Simulation summary

With ωB97M-V//r2SCAN+rVV10, we obtain for the reaction O-[C4H12NSi]* + Ru(EtCp)2 → O-Ru(EtCp)* + [C4H12NSi]EtCp (Ru(EtCp)2 = bis(ethylcyclopentadienyl)ruthenium) at a full inhibitor layer of bis(dimethylamino)dimethylsilane (bound by SiMe2(NMe2)2 + H* → SiC4H12N* + C2H7N; 2.0 per nm²), less one molecule per cell, on β-Si3N4(0001) with mixed OH/NH termination (6.0 and 6.0 groups per nm², respectively) (1.50 nm² cell) (remark: not checked against measurements; from a constrained structure, not a true saddle; the slab has a lower form) an apparent activation energy relative to the separated reactants of 5.12 eV and an activation barrier from the adsorbed state of 6.38 eV.
With optB88-vdW//r2SCAN+rVV10, we obtain for the reaction Ru(C6H6)(chd) → C12H13Ru* + H* (by C-H scission; Ru(C6H6)(chd) = (benzene)(1,3-cyclohexadiene)ruthenium) at a full inhibitor layer of aniline (bound by aniline → C6H6N* + ½ H2; 1.9 per nm²), less one molecule per cell, on Ru(0001) (clean surface) (1.57 nm² cell) (remark: not checked against measurements; an unconfirmed saddle) an apparent activation energy relative to the separated reactants of -1.91 eV, an activation barrier from the adsorbed state of 0.41 eV and a change in transition-state energy on inhibition, inhibited minus uninhibited, most favourable site on each surface of 0.55 eV.
Calculations on the etch step (*O)3TiF + HF(g) + H2O(g) → (*O)2TiF2···*OH + H2O(g) (HF adding across the Ti-O back bond, with H2O as the proton's relay; Ti in place of the reacting Si atom) on α-cristobalite SiO2(101) surface with 4.9 single silanols/nm² (1.63 nm² cell) with rev-vdW-DF2//r2SCAN+rVV10 (remark: r2SCAN+rVV10 missed its lab check on barriers) yield an ETS (relative to separated reactants) of -1.24 eV and a reverse activation energy relative to the adsorbed products of 0.10 eV.
Calculations on the reaction Mo(CO)6 → Mo(CO)5* + CO* at a full inhibitor layer of acetylacetone (enol) (bound by Hacac → C5H7O2* + ½ H2; 2.7 per nm²), less one molecule per cell, on W(110) (clean surface) (1.48 nm² cell) with r2SCAN+rVV10 (remark: not checked against measurements) yield an apparent activation energy relative to the separated reactants of -4.96 eV, an activation barrier from the adsorbed state of 0.50 eV, a change in transition-state energy on inhibition, inhibited minus uninhibited, most favourable site on each surface of 0.64 eV and a reaction energy from the separated reactants to the adsorbed products of -4.97 eV.
With optB88-vdW//r2SCAN+rVV10, we obtain for the reaction O-H* + HfCp(NMe2)3 → O-Hf(C5H5)(NMe2)2* + HNMe2 (HfCp(NMe2)3 = (cyclopentadienyl)tris(dimethylamido)hafnium) at a full inhibitor layer of hexanethiol (bound by HexSH + OH* → C6H13S* + H2O; 4.2 per nm²), less one molecule per cell, on amorphous HfO2 with 6.7×10¹⁴ OH/cm² (1.19 nm² cell) (remark: not checked against measurements; a surface atom is drawn up, over an unknown barrier; an unconfirmed saddle; one patch of a glass that a learned potential made) an apparent activation energy relative to the separated reactants of 0.51 eV, an activation barrier from the adsorbed state of 1.77 eV and a change in transition-state energy on inhibition, inhibited minus uninhibited, most favourable site on each surface of 2.24 eV.
Calculations on the reaction Mo(CO)6 → Mo(CO)5* + CO at a full inhibitor layer of hexanethiol (bound by HexSH + OH* → C6H13S* + H2O; 4.5 per nm²) on amorphous Al2O3 with 7.2 OH per nm² (1.11 nm² cell) with r2SCAN+rVV10 (remark: not checked against measurements; from a constrained structure, not a true saddle; one patch of a glass that a learned potential made; the slab has a lower form) yield an apparent activation energy relative to the separated reactants of 4.56 eV and an activation barrier from the adsorbed state of 5.01 eV.